Relaxed structures from a DFT study of a Si vacancy near the interface of HfO2 on Si(001)

They can include metastable forms and reference structures, such as a clean host or a free molecule. Learned potentials proposed many of the starting structures, and made any amorphous part.

A periodic cell (H8Hf78O180Si207, charge +1, net moment 1 μB), relaxed in HSE06:
473
Lattice="10.8885 10.8885 0 -10.8885 10.8885 0 -0.3885 -0.5417 31.6355" pbc="T T T"
O 6.635 9.674 0.091
O -9.332 9.506 0.184
O 1.326 4.236 0.307
Si 0.506 10.409 0.287
O 1.275 15.114 0.314
Si 7.734 8.449 0.441
Si 0.283 21.406 0.417
Si -3.052 8.303 0.491
Si 2.474 3.083 0.604
Si 0.059 5.225 0.637
Si 2.686 8.356 0.646
Si 5.58 10.852 0.585
Si 2.435 13.984 0.575
Si 0.116 16.227 0.647
Si -4.973 4.973 0.747
Si -8.23 8.418 0.723
O -3.689 9.8 0.68
Si 7.577 14.121 0.812
Si -4.917 15.858 0.804
Si -4.823 10.952 0.974
Si -3.25 14.131 0.997
Si -0.857 8.794 1.383
Si 1.3 1.361 1.735
Si 9.461 9.51 1.729
Si 1.234 12.234 1.699
Si 1.192 6.943 1.82
Si 6.771 6.859 1.936
Si -6.676 9.702 1.931
Si 4.049 14.995 1.944
Si 1.335 17.784 1.935
Si -1.468 4.091 1.991
Si 4.083 4.118 1.958
Si -4.131 6.798 1.958
Si 4.096 9.61 1.968
Si 6.713 12.315 2.003
Si -1.428 15.141 2.006
Si -3.754 12.402 2.545
Si -0.079 2.65 3.206
Si 2.64 5.533 3.245
Si 8.164 10.903 3.188
Si -8.2 10.989 3.212
Si 2.608 10.975 3.187
Si -0.161 13.563 3.158
Si -0.119 19.099 3.228
Si -2.774 5.491 3.348
Si -5.532 8.164 3.28
Si 5.387 8.191 3.299
Si 5.294 13.6 3.349
Si 2.654 16.364 3.262
Si -0.143 8.177 3.429
Si -2.759 16.491 3.381
Si -5.525 13.675 3.457
Si -1.829 12.342 4.312
Si 1.25 4.108 4.54
Si -9.615 9.598 4.539
Si 1.239 14.943 4.533
Si -1.433 1.351 4.614
Si -4.2 4.106 4.637
Si -6.923 6.831 4.645
Si 3.923 6.919 4.634
Si 6.767 9.578 4.583
Si 1.224 9.66 4.589
Si -1.484 6.807 4.748
Si -4.22 9.514 4.657
Si -6.94 12.306 4.694
Si 3.92 12.264 4.662
Si -4.225 15.16 4.698
Si -1.405 17.803 4.705
Si -0.369 10.959 5.777
Si -8.304 8.211 5.943
Si 5.342 10.894 5.941
Si -2.888 13.693 5.942
Si -0.072 16.335 5.944
Si -0.085 0.013 5.969
Si -2.827 2.719 5.952
Si 2.581 2.794 5.988
Si -0.078 5.428 5.988
Si -5.578 5.454 5.988
Si 5.265 5.569 6.026
Si -2.872 8.201 6.022
Si 8.072 8.25 6.006
Si 2.543 8.259 5.973
Si -5.565 10.906 5.979
Si 2.548 13.633 5.971
Si 1.083 12.272 7.203
Si 1.225 1.408 7.32
Si -1.477 4.082 7.312
Si -4.234 6.818 7.341
Si 1.234 6.838 7.337
Si 6.672 6.906 7.335
Si -6.943 9.545 7.314
Si -1.519 9.579 7.321
Si 3.952 9.569 7.305
Si -4.22 12.295 7.316
Si 6.678 12.263 7.317
Si -1.48 15.008 7.284
Si 3.929 14.98 7.335
Si 1.254 17.709 7.321
Si 3.938 4.144 7.354
Si 9.427 9.579 7.36
Si -2.845 5.455 8.646
Si -8.303 10.917 8.647
Si 2.509 10.927 8.569
Si -2.856 16.374 8.623
Si -0.139 2.74 8.687
Si 2.58 5.485 8.724
Si -5.603 8.179 8.677
Si -0.159 8.197 8.668
Si 5.285 8.215 8.691
Si -2.882 10.923 8.692
Si 8.029 10.915 8.705
Si -5.591 13.636 8.685
Si -0.163 13.639 8.652
Si 5.299 13.612 8.674
Si 2.591 16.351 8.705
Si -0.133 19.057 8.684
Si -1.5 1.398 10.043
Si -4.211 4.114 9.993
Si -1.515 6.81 10.026
Si -9.648 9.547 10.004
Si -4.264 9.542 10.035
Si 1.231 9.555 9.986
Si 6.631 9.556 10.05
Si -6.975 12.261 10.026
Si -1.507 12.29 10.023
Si 3.867 12.253 9.979
Si -4.205 15.025 9.987
Si 1.201 14.973 10.034
Si -1.512 17.691 10.029
Si 1.204 4.098 10.056
Si -6.929 6.817 10.058
Si 3.962 6.836 10.061
Si -0.119 10.921 11.339
Si -0.116 0.024 11.352
Si 2.558 2.716 11.406
Si -2.859 2.786 11.364
Si -5.565 5.428 11.389
Si 5.322 5.438 11.389
Si -0.156 5.458 11.412
Si -2.929 8.129 11.366
Si 7.962 8.127 11.368
Si -8.309 8.189 11.377
Si 2.572 8.201 11.371
Si -5.646 10.893 11.392
Si 5.214 10.902 11.37
Si 2.552 13.601 11.393
Si -2.858 13.681 11.352
Si -0.155 16.331 11.404
Si -1.519 9.528 12.584
Si 9.366 9.525 12.591
Si -4.294 12.355 12.626
Si 6.574 12.353 12.619
Si 3.952 4.066 12.724
Si 1.255 6.808 12.724
Si 3.948 14.947 12.718
Si 1.254 17.687 12.721
Si 1.204 1.359 12.796
Si -1.514 4.1 12.796
Si -4.249 6.763 12.806
Si 6.64 6.765 12.808
Si -6.994 9.521 12.793
Si 3.889 9.526 12.789
Si 1.203 12.246 12.79
Si -1.511 14.982 12.793
Si -2.896 10.961 13.8
Si 7.977 10.957 13.794
Si -0.193 19.059 13.949
Si -0.193 8.175 13.951
Si 2.651 5.438 14.09
Si -5.665 8.109 14.136
Si 5.219 8.111 14.133
Si -5.613 13.611 14.129
Si 5.27 13.61 14.13
Si 2.651 16.32 14.087
Si -0.126 2.754 14.166
Si -2.888 5.398 14.205
Si -8.343 10.887 14.19
Si 2.542 10.888 14.19
Si -0.124 13.639 14.165
Si -2.886 16.284 14.201
Si -4.211 9.622 15.136
Si 6.673 9.618 15.139
Si -1.657 1.344 15.282
Si -1.646 12.232 15.291
Si -1.417 6.793 15.398
Si -9.767 9.442 15.414
Si 1.122 9.441 15.417
Si -1.418 17.68 15.394
Si 1.309 4.118 15.506
Si 1.312 15.001 15.505
Si -4.293 4.045 15.592
Si -6.962 6.74 15.621
Si 3.926 6.743 15.624
Si -6.925 12.218 15.55
Si 3.963 12.214 15.552
Si -4.289 14.934 15.592
Si -2.791 8.359 16.413
Si 8.098 8.358 16.413
Si -0.574 10.608 16.539
Si 10.311 10.611 16.532
Si 1.985 7.637 16.638
Si 1.985 18.524 16.632
Si 0.333 5.887 16.706
Si -5.344 10.892 16.735
Si 5.544 10.888 16.739
Si 0.335 16.775 16.693
Si -3.214 13.195 16.767
Si 7.672 13.193 16.767
Si 2.907 2.982 16.88
Si 2.908 13.866 16.882
Si 5.141 5.214 17.089
Si 5.139 16.101 17.09
O -1.724 9.498 17.181
O 9.164 9.5 17.178
O -3.926 7.669 17.304
O 6.969 7.669 17.313
O -4.262 12.016 17.304
O 6.626 12.012 17.305
O 4.028 4.033 17.557
O 4.027 14.918 17.558
O -5.901 9.913 17.945
O -0.313 0.426 17.998
H -2.521 2.841 17.96
H 2.181 8.071 18.038
O 4.989 9.908 17.951
O -0.311 11.305 18.006
H -2.52 13.733 17.961
H 2.176 18.953 18.034
O -0.034 5.423 18.207
O -0.031 16.314 18.196
O 2.351 2.335 18.276
O 2.357 13.213 18.278
O -5.155 5.759 18.516
O 5.735 5.759 18.516
Hf -4.919 7.988 19.021
Hf 5.969 7.99 19.026
Hf -1.672 10.208 19.285
Hf 9.217 10.216 19.279
Hf 0.982 1.382 19.429
O -3.171 8.949 19.397
O 7.712 8.964 19.405
Hf 0.985 12.265 19.43
O -9.231 10.283 19.509
O 1.658 10.278 19.516
O -6.993 7.876 19.551
O 3.897 7.871 19.565
Hf -7.23 9.98 19.678
Hf 3.662 9.975 19.686
O -0.328 2.821 19.768
O -2.332 6.124 19.835
O -0.325 13.709 19.759
O -2.326 17.026 19.837
Hf -0.794 4.836 19.939
O -2.825 11.751 19.863
O 8.067 11.754 19.877
O -6.596 11.936 19.941
O 4.305 11.927 19.945
Hf -0.795 15.731 19.922
O -4.944 13.879 20.02
O 5.948 13.877 20.025
Hf -6.977 14.049 20.174
Hf 3.917 14.035 20.176
O -0.783 8.722 20.28
O -0.787 19.618 20.271
Hf -4.08 4.935 20.428
Hf -4.079 15.836 20.43
O 2.459 4.549 20.476
O 2.458 15.423 20.465
O -2.404 3.751 20.623
O -5.411 9.716 20.589
O 5.47 9.706 20.605
O -2.406 14.644 20.599
O -4.383 7.117 20.74
O 6.507 7.113 20.737
Hf -4.669 11.791 20.745
O -0.411 0.361 20.755
O -0.416 11.247 20.757
Hf 6.226 11.762 20.764
O 2.065 1.962 21.039
O 4.794 5.038 21.028
O 2.063 12.837 21.043
O 4.79 15.924 21.024
Hf 3.32 6.588 21.121
Hf 3.306 17.474 21.099
Hf -2.508 7.818 21.154
Hf -2.511 18.72 21.16
Hf -1.695 12.887 21.328
Hf -1.697 1.99 21.353
Hf -10.059 9.546 21.442
Hf 0.835 9.543 21.444
O 0.317 5.243 21.526
O 0.312 16.131 21.511
O 1.487 18.503 21.548
O 1.495 7.613 21.567
O 2.917 10.049 21.61
O -7.974 10.059 21.606
O -3.274 9.839 21.879
O 7.59 9.86 21.89
O -3.575 12.805 22.15
O 7.301 12.797 22.171
O 4.015 13.743 22.212
O -6.87 13.752 22.21
Hf 1.636 3.776 22.261
O -6.503 7.645 22.282
O 4.393 7.642 22.315
Hf 1.627 14.66 22.251
O -1.777 6.314 22.406
O -1.786 17.203 22.404
O -0.246 2.786 22.547
O -4.018 4.91 22.473
O -0.254 13.667 22.537
O -4.014 15.811 22.475
O -5.644 11.349 22.614
O 5.231 11.338 22.631
Hf -5.2 9.064 22.695
Hf 5.68 9.071 22.74
Hf 3.188 11.735 22.706
Hf -7.684 11.751 22.687
O -0.736 8.693 22.826
O -0.757 19.578 22.802
O 3.024 5.392 22.925
O 3.008 16.291 22.9
Hf 0.137 6.725 22.985
Hf 0.121 17.614 22.969
Hf -5.883 15.374 23.21
Hf 4.986 15.376 23.19
O -3.495 7.925 23.251
O 7.394 7.933 23.25
O -9.866 10.56 23.27
O 1.035 10.576 23.255
O -1.716 11.625 23.424
O 9.205 11.619 23.393
O 2.014 2.207 23.64
O 2.008 13.1 23.644
Hf -2.292 9.706 23.701
Hf 8.594 9.722 23.704
O 0.842 4.998 24.039
Hf -3.087 5.966 23.998
O 0.826 15.886 24.022
Hf -3.086 16.867 24.011
Hf 0.193 1.436 24.067
Hf 0.184 12.321 24.062
Hf 6.76 12.349 24.077
Hf -4.079 12.352 24.064
O 1.616 7.662 24.335
O -4.9 14.083 24.346
O 1.598 18.568 24.311
O -4.261 10.335 24.411
O 6.637 10.326 24.427
O -7.592 10.626 24.44
O 5.953 14.098 24.373
O 5.706 5.945 24.515
O -5.2 5.952 24.481
O 3.298 10.594 24.452
O -5.938 8.542 24.692
O 4.963 8.529 24.749
O -0.996 6.6 24.818
O -0.991 17.495 24.818
Hf 2.604 5.915 24.929
Hf 2.573 16.822 24.9
O 3.657 4.169 25.103
O 3.634 15.084 25.057
O -2.371 4.37 25.192
Hf 1.64 9.539 25.19
Hf -9.253 9.55 25.178
O -2.384 15.263 25.203
O 0.23 2.807 25.53
O 0.214 13.694 25.515
O 5.109 12.195 25.597
Hf -0.409 4.744 25.74
O -2.095 9.556 25.692
O 8.832 9.566 25.692
O -5.744 12.209 25.654
Hf -0.423 15.63 25.738
Hf -6.069 10.243 25.788
O -10.155 11.254 25.777
O 0.726 11.25 25.768
O -2.929 12.365 25.787
O 7.96 12.365 25.756
O -3.291 6.967 25.857
Hf 4.796 10.23 25.852
O -3.263 17.872 25.863
Hf -5.276 7.203 26.058
Hf 5.652 7.204 26.116
Hf 4.343 13.847 26.39
O 1.387 5.552 26.516
O 3.634 6.738 26.498
O -7.292 6.776 26.461
Hf -1.521 7.713 26.534
Hf -6.537 13.833 26.469
O 1.37 16.441 26.491
Hf -1.486 18.616 26.545
O 0.294 8.687 26.657
O -7.795 9.431 26.677
O 3.057 9.404 26.708
O 0.337 19.567 26.679
Hf -3.127 3.262 26.843
Hf -3.119 14.147 26.868
O -4.976 15.035 26.916
O 5.897 15.037 26.882
O -4.74 9.149 27.007
O 6.195 9.144 27.043
Hf 0.463 1.777 27.348
O -1.138 3.329 27.343
Hf 8.004 10.737 27.29
Hf -2.883 10.758 27.291
Hf 0.467 12.673 27.335
O 2.475 13.532 27.337
O -1.129 14.232 27.336
O 2.486 2.639 27.386
O -0.995 5.939 27.49
O -0.99 16.836 27.498
O -1.066 11.321 27.846
O -1.065 0.431 27.86
O 4.461 11.151 27.944
O 7.125 12.576 28.025
Hf 2.272 6.516 28.081
O -4.936 6.72 28.112
O -6.422 11.21 28.097
O -3.735 12.587 28.089
Hf 2.223 17.419 28.055
O 6.03 6.713 28.168
O -2.003 8.824 28.192
O 8.906 8.844 28.204
O -9.465 11.033 28.522
O 1.421 11.027 28.511
Hf -0.088 9.64 28.603
Hf -7.823 9.847 28.605
O -3.099 4.334 28.706
Hf 3.07 9.823 28.667
O -3.065 15.21 28.739
O 3.619 16.121 28.686
Hf -0.099 20.545 28.685
O 3.641 5.209 28.753
O -6.145 13.799 28.816
O 4.704 13.802 28.751
Hf -5.1 4.845 28.874
O 1.637 8.325 28.865
Hf -5.066 15.725 28.919
O 1.652 19.229 28.91
Hf -0.833 4.556 29.003
Hf -0.849 15.461 29.02
O 0.494 2.889 29.102
Hf -4.532 8.478 29.088
O -3.9 10.4 29.115
O 6.962 10.421 29.132
O 0.49 13.785 29.087
Hf 2.476 3.522 29.215
O 1.161 5.259 29.186
Hf 6.389 8.471 29.195
Hf 2.463 14.432 29.169
O 1.159 16.154 29.168
Hf 5.625 12.008 29.257
O 4.446 8.616 29.435
Hf -5.175 12.012 29.388
O -6.391 8.8 29.55
O 7.513 7.416 30.545
O -0.581 10.069 30.496
O 10.282 10.181 30.534
O -3.595 7.452 30.559
O -5.469 4.811 30.813
O -8.107 13.214 30.789
O 2.753 13.279 30.763
O -1.106 5.052 30.911
O 4.746 11.125 30.878
O -5.382 15.668 30.862
O -1.039 16.043 30.911
H 7.424 13.2 30.996
H 2.953 6.982 31.238
H -8.004 7.165 31.206
H -3.387 13.093 31.225
O -5.525 11.303 31.283
O 1.531 9.097 31.568

A periodic cell (H8Hf78O180Si207), relaxed in HSE06:
473
Lattice="10.8885 10.8885 0 -10.8885 10.8885 0 -0.3885 -0.5417 31.6355" pbc="T T T"
O 6.586 9.621 0.024
O 1.605 9.458 0.082
O -9.393 9.456 0.169
O -4.13 9.675 0.194
O 1.322 4.174 0.304
O 1.28 15.109 0.289
Si -3.127 8.361 0.434
Si 7.705 8.409 0.42
Si 0.319 10.445 0.367
Si 0.249 21.384 0.419
Si 5.497 10.781 0.519
Si 2.481 3.034 0.578
Si 2.438 13.979 0.573
Si 0.104 16.197 0.648
Si 0.078 5.189 0.666
Si 2.548 8.261 0.694
Si -8.278 8.386 0.718
Si -4.995 4.976 0.754
Si 7.528 14.095 0.791
Si -4.908 15.781 0.794
Si -4.973 10.924 0.855
Si -3.236 14.05 0.978
Si -1.293 9.277 1.598
Si 1.284 1.328 1.725
Si 9.419 9.485 1.716
Si 1.247 12.229 1.686
Si -4.131 6.806 1.925
Si 1.263 6.761 1.943
Si 6.752 6.809 1.91
Si 4.028 9.551 1.921
Si -6.748 9.684 1.933
Si 6.645 12.266 1.936
Si -6.773 14.894 1.95
Si 4.035 14.99 1.945
Si 1.305 17.754 1.943
Si -1.497 4.052 1.959
Si -1.431 15.088 1.994
Si -3.716 12.252 2.472
Si -0.1 2.621 3.188
Si 2.703 5.413 3.246
Si -0.144 8.104 3.246
Si 2.585 10.936 3.178
Si 8.113 10.88 3.155
Si -8.244 10.96 3.226
Si -0.148 13.532 3.152
Si -0.155 19.073 3.219
Si -2.784 5.477 3.318
Si -5.55 8.148 3.251
Si 5.351 8.146 3.258
Si 5.271 13.564 3.326
Si 2.635 16.344 3.267
Si -5.486 13.55 3.402
Si -2.77 16.445 3.356
Si -1.815 12.28 4.28
Si 1.263 4.047 4.535
Si 6.733 9.537 4.549
Si -9.651 9.564 4.54
Si 1.168 9.577 4.517
Si 1.228 14.917 4.536
Si -4.21 4.08 4.6
Si -6.935 6.816 4.631
Si 3.934 6.848 4.622
Si -4.219 9.484 4.621
Si 3.903 12.225 4.643
Si 9.425 12.208 4.583
Si -1.459 6.806 4.68
Si -6.939 12.258 4.684
Si -4.229 15.084 4.653
Si -1.428 17.763 4.691
Si -0.36 10.906 5.743
Si -2.842 2.698 5.927
Si -0.081 5.405 5.941
Si -8.32 8.184 5.934
Si 2.526 8.212 5.917
Si 5.327 10.861 5.921
Si -2.882 13.639 5.908
Si -0.085 16.308 5.937
Si -0.118 -0.014 5.956
Si 2.577 2.74 5.984
Si -5.586 5.426 5.963
Si 5.28 5.51 6.003
Si -2.864 8.162 5.976
Si 8.048 8.217 5.982
Si -5.565 10.861 5.964
Si 2.542 13.601 5.96
Si 1.074 12.232 7.179
Si 1.214 1.364 7.31
Si -1.479 4.061 7.277
Si 3.934 4.105 7.338
Si -4.231 6.792 7.308
Si 1.23 6.804 7.306
Si 6.669 6.857 7.317
Si -6.949 9.511 7.303
Si -1.526 9.545 7.291
Si 3.93 9.525 7.267
Si 9.403 9.545 7.344
Si 6.668 12.234 7.293
Si -4.222 12.26 7.295
Si -1.49 14.967 7.265
Si 3.923 14.954 7.317
Si 1.242 17.681 7.313
Si 2.504 10.891 8.546
Si -2.847 5.428 8.621
Si -0.162 8.165 8.641
Si -8.311 10.881 8.639
Si -0.166 13.603 8.632
Si -2.856 16.338 8.612
Si -0.146 2.717 8.664
Si 2.575 5.456 8.701
Si -5.603 8.144 8.658
Si 5.272 8.178 8.66
Si -2.883 10.89 8.672
Si 8.016 10.89 8.689
Si -5.591 13.603 8.668
Si 5.294 13.586 8.656
Si 2.585 16.323 8.692
Si -0.145 19.032 8.671
Si -1.506 1.375 10.024
Si -4.213 4.089 9.974
Si 1.199 4.072 10.038
Si -6.932 6.789 10.044
Si -1.518 6.784 10.005
Si 3.954 6.807 10.043
Si -9.656 9.518 9.996
Si -4.267 9.514 10.018
Si 1.223 9.526 9.967
Si 6.617 9.524 10.026
Si -6.98 12.233 10.012
Si 3.861 12.223 9.958
Si -1.512 12.26 10.008
Si 1.195 14.943 10.018
Si -4.21 14.995 9.975
Si -1.516 17.661 10.018
Si -0.121 0.003 11.34
Si -2.861 2.764 11.35
Si -0.122 10.895 11.326
Si -2.86 13.655 11.341
Si 2.555 2.693 11.391
Si -5.567 5.403 11.376
Si -0.159 5.435 11.397
Si 5.317 5.414 11.376
Si -2.929 8.105 11.35
Si 7.956 8.104 11.351
Si -8.311 8.163 11.367
Si 2.568 8.177 11.356
Si -5.648 10.868 11.379
Si 5.21 10.877 11.354
Si 2.55 13.573 11.377
Si -0.155 16.306 11.393
Si -1.523 9.506 12.574
Si 9.359 9.504 12.578
Si -4.296 12.331 12.618
Si 6.572 12.33 12.606
Si 3.947 4.044 12.713
Si 1.25 6.788 12.712
Si 3.945 14.923 12.705
Si 1.251 17.664 12.712
Si 1.202 1.339 12.785
Si -1.517 4.08 12.784
Si -4.25 6.742 12.794
Si 6.636 6.745 12.795
Si -6.995 9.5 12.783
Si 3.885 9.506 12.776
Si 1.2 12.224 12.777
Si -1.514 14.96 12.784
Si -2.896 10.94 13.796
Si 7.975 10.938 13.786
Si -0.194 8.159 13.945
Si -0.195 19.043 13.94
Si 2.647 5.42 14.08
Si -5.662 8.091 14.128
Si 5.22 8.095 14.123
Si -5.614 13.593 14.121
Si 5.271 13.592 14.12
Si 2.651 16.3 14.078
Si -0.127 2.737 14.156
Si -2.888 5.382 14.197
Si -8.343 10.869 14.182
Si 2.542 10.87 14.181
Si -0.123 13.62 14.155
Si -2.887 16.269 14.191
Si -4.211 9.604 15.138
Si 6.672 9.603 15.136
Si -1.655 1.328 15.274
Si -1.645 12.215 15.285
Si -1.419 6.78 15.395
Si -9.77 9.427 15.408
Si 1.119 9.429 15.413
Si -1.421 17.668 15.39
Si 1.306 4.104 15.501
Si -6.926 12.203 15.546
Si 3.962 12.201 15.545
Si 1.31 14.987 15.498
Si -4.296 4.033 15.585
Si -6.962 6.723 15.612
Si 3.924 6.728 15.612
Si -4.292 14.922 15.585
Si -2.783 8.352 16.419
Si 8.103 8.352 16.415
Si -0.57 10.601 16.545
Si 10.315 10.603 16.536
Si 1.986 7.623 16.631
Si 1.986 18.509 16.625
Si 0.331 5.875 16.703
Si -5.342 10.882 16.735
Si 5.544 10.88 16.735
Si 0.333 16.761 16.69
Si -3.211 13.185 16.758
Si 7.674 13.183 16.756
Si 2.907 2.972 16.874
Si 2.908 13.856 16.875
Si 5.139 5.207 17.085
Si 5.138 16.092 17.09
O -1.719 9.491 17.189
O 9.167 9.494 17.182
O -3.911 7.665 17.322
O 6.978 7.667 17.322
O -4.258 12.007 17.297
O 6.63 12.002 17.298
O 4.026 4.025 17.547
O 4.026 14.908 17.55
H -2.515 2.831 17.949
O -0.307 0.422 18
H 2.188 8.055 18.031
O -5.894 9.911 17.954
O 4.992 9.907 17.954
O -0.306 11.304 18.01
H -2.516 13.723 17.951
H 2.186 18.936 18.027
O -0.036 5.424 18.209
O -0.035 16.31 18.195
O 2.345 2.329 18.268
O 2.343 13.203 18.263
O -5.162 5.759 18.516
O 5.726 5.76 18.512
Hf -4.918 7.997 19.027
Hf 5.966 7.999 19.025
Hf -1.669 10.22 19.295
Hf 9.219 10.227 19.285
Hf 0.986 1.394 19.438
O -3.174 8.968 19.411
O 7.708 8.979 19.409
Hf 0.989 12.279 19.44
O -9.225 10.294 19.524
O 1.662 10.292 19.532
O -6.988 7.891 19.567
O 3.896 7.887 19.573
Hf -7.221 9.996 19.696
Hf 3.668 9.995 19.699
O -0.324 2.833 19.773
O -0.322 13.721 19.768
O -2.32 17.037 19.846
O -2.32 6.141 19.857
O -2.82 11.765 19.874
O 8.074 11.77 19.882
O 4.32 11.944 19.946
O -6.582 11.95 19.945
Hf -0.79 15.742 19.933
Hf -0.784 4.851 19.952
O -4.939 13.895 20.038
O 5.96 13.896 20.043
Hf -6.97 14.061 20.199
Hf 3.933 14.052 20.209
O -0.788 8.74 20.305
O -0.79 19.634 20.288
Hf -4.07 4.949 20.448
Hf -4.076 15.845 20.439
O 2.462 4.564 20.485
O 2.472 15.443 20.48
O -2.393 3.769 20.64
O -5.41 9.73 20.611
O 5.473 9.718 20.615
O -2.4 14.658 20.613
O -4.381 7.123 20.739
O 6.507 7.119 20.73
O -0.408 0.374 20.761
O -0.413 11.263 20.765
Hf -4.66 11.792 20.765
Hf 6.237 11.767 20.779
O 2.071 1.978 21.047
O 4.796 5.054 21.041
O 2.076 12.859 21.048
O 4.802 15.943 21.048
Hf 3.323 6.609 21.134
Hf 3.322 17.496 21.122
Hf -2.515 7.838 21.172
Hf -2.519 18.733 21.163
Hf -1.69 12.899 21.345
Hf -1.689 2.003 21.365
O 0.32 5.269 21.541
Hf -10.052 9.568 21.456
Hf 0.842 9.567 21.463
O 0.319 16.154 21.518
O 1.5 7.636 21.581
O -7.965 10.077 21.62
O 2.93 10.068 21.622
O 1.497 18.525 21.56
O -3.283 9.872 21.9
O 7.587 9.895 21.896
O -3.572 12.818 22.167
O 7.308 12.812 22.182
O -6.87 13.772 22.229
O 4.029 13.764 22.238
Hf 1.641 3.803 22.277
O -6.492 7.669 22.309
O 4.404 7.66 22.322
Hf 1.636 14.687 22.266
O -1.771 6.35 22.431
O -1.776 17.233 22.412
O -4.005 4.943 22.493
O -0.246 13.692 22.543
O -4.009 15.834 22.483
O -0.239 2.81 22.552
O -5.647 11.369 22.632
O 5.231 11.355 22.641
Hf -5.203 9.099 22.737
Hf -7.691 11.765 22.715
Hf 3.186 11.752 22.728
Hf 5.678 9.1 22.756
O -0.738 19.612 22.825
O 3.024 5.419 22.937
O -0.722 8.729 22.853
O 3.02 16.315 22.919
Hf 0.141 6.754 23.006
Hf 0.132 17.639 22.98
O 7.397 7.959 23.243
Hf -5.882 15.404 23.224
Hf 5.002 15.41 23.22
O -3.492 7.955 23.263
O -9.842 10.604 23.272
O 1.058 10.618 23.257
O -1.699 11.644 23.427
O 9.22 11.64 23.395
O 2.017 2.24 23.659
Hf -2.287 9.733 23.722
Hf 8.598 9.747 23.709
O 2.014 13.132 23.655
Hf -3.08 6.001 24.029
O 0.838 15.915 24.032
Hf -3.077 16.89 24.017
Hf 0.195 1.469 24.083
O 0.845 5.031 24.06
Hf 0.192 12.348 24.074
Hf -4.088 12.375 24.083
Hf 6.762 12.379 24.091
O 1.626 7.698 24.349
O 1.611 18.595 24.322
O -4.258 10.357 24.433
O 6.644 10.355 24.44
O -4.9 14.111 24.357
O 5.984 14.137 24.392
O -5.186 5.986 24.513
O 5.715 5.976 24.521
O -7.579 10.644 24.463
O 3.301 10.622 24.472
O -5.925 8.568 24.739
O -0.986 6.64 24.844
O 4.963 8.564 24.759
O -0.981 17.519 24.824
Hf 2.589 16.852 24.921
Hf 2.608 5.953 24.952
O 3.664 4.209 25.113
O 3.65 15.113 25.081
O -2.36 4.409 25.216
Hf -9.248 9.578 25.192
Hf 1.648 9.562 25.232
O -2.374 15.289 25.206
O 0.224 2.842 25.542
O 0.228 13.723 25.525
O 5.107 12.232 25.597
O -2.085 9.588 25.711
O 8.837 9.596 25.695
O -5.747 12.234 25.657
Hf -0.413 15.657 25.748
Hf -0.398 4.787 25.769
Hf -6.063 10.268 25.841
O -10.15 11.287 25.786
O 0.726 11.276 25.776
O -2.925 12.386 25.792
O 7.969 12.397 25.762
O -3.277 7.004 25.885
Hf 4.798 10.266 25.869
O -3.254 17.91 25.852
Hf -5.255 7.237 26.113
Hf 5.662 7.237 26.122
Hf 4.353 13.879 26.424
O 1.399 5.608 26.542
O -7.28 6.801 26.484
O 3.646 6.779 26.511
Hf -6.533 13.862 26.474
O 1.378 16.476 26.505
Hf -1.481 18.643 26.549
Hf -1.504 7.756 26.572
O 0.316 8.711 26.688
O -7.805 9.451 26.694
O 3.065 9.452 26.742
O 0.333 19.601 26.679
Hf -3.12 3.294 26.859
O -4.981 4.193 26.904
Hf -3.109 14.164 26.871
O -4.962 15.06 26.915
O 6.212 9.178 27.047
O -4.729 9.178 27.062
Hf -2.875 10.77 27.33
Hf 7.998 10.758 27.293
Hf 0.475 12.698 27.348
O -1.121 14.259 27.339
Hf 0.458 1.811 27.36
O 2.479 2.675 27.381
O -1.134 3.366 27.361
O 2.486 13.565 27.354
O -0.992 5.976 27.513
O -0.988 16.864 27.502
O -1.073 0.461 27.864
O 4.49 11.188 27.941
O -1.056 11.361 27.86
O 7.116 12.596 28.026
Hf 2.301 6.581 28.117
O -6.425 11.222 28.078
O -3.737 12.608 28.091
Hf 2.234 17.448 28.075
O 6.07 6.73 28.156
O -4.929 6.771 28.169
O -1.982 8.883 28.215
O 8.897 8.869 28.206
O -9.48 11.066 28.536
O 1.441 11.073 28.523
Hf -7.838 9.874 28.622
O -3.092 4.353 28.726
Hf -0.068 9.692 28.661
Hf 3.107 9.878 28.718
O -3.056 15.226 28.739
O 3.624 16.141 28.695
Hf -0.109 20.576 28.692
O 3.658 5.252 28.768
O -6.158 13.827 28.774
O 4.718 13.824 28.761
Hf -5.081 4.886 28.898
O 1.653 8.394 28.919
Hf -5.053 15.75 28.913
O 1.632 19.261 28.913
Hf -0.823 4.596 29.029
Hf -0.845 15.486 29.025
O 0.499 2.93 29.106
O 0.496 13.817 29.093
Hf 2.479 3.561 29.211
O 1.176 5.304 29.189
Hf -4.539 8.514 29.214
Hf 6.398 8.485 29.199
O -3.916 10.439 29.157
O 6.962 10.445 29.151
Hf 2.467 14.459 29.188
O 1.162 16.185 29.181
Hf 5.634 12.038 29.276
O 4.437 8.555 29.36
Hf -5.2 12.053 29.377
O -6.441 8.794 29.551
O -3.461 7.362 30.517
O 7.516 7.387 30.523
O -0.602 10.179 30.509
O 10.256 10.198 30.537
O -8.111 13.21 30.749
O -5.502 4.821 30.822
O 4.626 11.007 30.782
O 2.772 13.284 30.763
O -1.066 5.06 30.938
O -5.365 15.596 30.851
O -1.051 16.04 30.918
H 7.34 13.189 30.957
H 2.824 6.996 31.21
H -8.04 7.137 31.205
H -3.37 13.046 31.193
O -5.675 11.405 31.261
